Simulation summary

FeSiV(102) surface in #189 by r²SCAN → surface energy 2.2 J/m^2
PdTc3(10-10) surface in #194 by r²SCAN → surface energy 2.4 J/m^2
BaCoO2(010) surface in #63 by r²SCAN → surface energy 0.6 J/m^2
SrBi2O6 in P-31m, (2-1-11) surface by r2SCAN+rVV10 → surface energy 1.0 J/m^2
CdCu2SnTe4(102) surface in #82 by r²SCAN → surface energy 0.4 J/m^2
Sc5Rh2In4 in Pbam, (111) surface by r²SCAN → surface energy 1.4 J/m^2
Cu16Ge8HgS32Zn7(112) surface in #111 by r²SCAN (remark: may be polar) → surface energy 0.6 J/m^2
Nb2Al in P42/mnm, (201) surface by r²SCAN → surface energy 2.5 J/m^2
Co2AlGe in Fm-3m, (111) surface by r²SCAN → surface energy 1.9 J/m^2
Al2C2Cr3Ti(10-11) surface in #156 by r²SCAN → surface energy 2.1 J/m^2
HfNZr2(061) surface in #36 by r²SCAN → surface energy 1.9 J/m^2
In3Pt2(10-10) surface in #164 by r2SCAN+rVV10 → surface energy 1.3 J/m^2
AlCuEr2(111) surface in #225 by r2SCAN+rVV10 → surface energy 1.4 J/m^2
Al2GeS(001) surface in #122 by r²SCAN → surface energy 1.0 J/m^2
MoNb3Se8(001) surface in #6 by rev-vdW-DF2 → surface energy 0.2 J/m^2
Eu2SiO4 (europium(II) orthosilicate) in #62, (013) slab by r²SCAN → surface energy 0.8 J/m^2
Fe3Ge2 in R-3m, (02-21) surface by r²SCAN → surface energy 1.5 J/m^2
Al4Ta11(11-1) surface in #10 by r²SCAN → surface energy 2.6 J/m^2
NbTc2Ti(210) surface in #225 by r2SCAN+rVV10 → surface energy 3.5 J/m^2
Al3Co4Fe(321) surface in #229 by r²SCAN → surface energy 2.7 J/m^2
YBO3 (yttrium orthoborate) in #62, (101) slab by r2SCAN+rVV10 → surface energy 1.0 J/m^2
Pb2CdTeO6 in C2/c, (001) surface by r2SCAN+rVV10 → surface energy 1.0 J/m^2
GeMnTm(101) surface in #62 by r²SCAN → surface energy 1.4 J/m^2
MgSb2 in Immm, (001) surface by r2SCAN+rVV10 → surface energy 0.5 J/m^2